Crystal, Space group, Functional, Result
Ba2CdAs2, Cmc21, r2SCAN+rVV10, elastic stiffness constant C11 83.7 GPa; elastic stiffness constant C12 26.0 GPa; elastic stiffness constant C13 27.3 GPa; elastic stiffness constant C22 62.5 GPa; elastic stiffness constant C23 29.0 GPa; elastic stiffness constant C33 54.9 GPa
La4SbAs2Se, "P2/m, No. 10", r2SCAN+rVV10, elastic stiffness constant C11 120 GPa; elastic stiffness constant C12 36.0 GPa; elastic stiffness constant C13 50.3 GPa; elastic stiffness constant C22 119 GPa; elastic stiffness constant C23 50.4 GPa; elastic stiffness constant C33 105 GPa
CaMg4Si3, "P4/mmm, No. 123", DFT-r2SCAN, elastic stiffness constant C11 121 GPa; elastic stiffness constant C12 19.3 GPa; elastic stiffness constant C13 30.6 GPa; elastic stiffness constant C33 129 GPa; elastic stiffness constant C44 37.7 GPa; elastic stiffness constant C66 32.8 GPa
Rh3CuGa2, "P-3m1, No. 164", DFT-r2SCAN, elastic stiffness constant C11 347 GPa; elastic stiffness constant C12 163 GPa; elastic stiffness constant C13 137 GPa; elastic stiffness constant C33 356 GPa; elastic stiffness constant C44 80.4 GPa; elastic stiffness constant C14 26.7 GPa